Computed values

BNH2F2 in Cmc21 by r2SCAN+rVV10 => fluorine 2p occupation number per atom 5.5, VBM-referenced center of mass of the occupied F 2p partial DOS -2.66 eV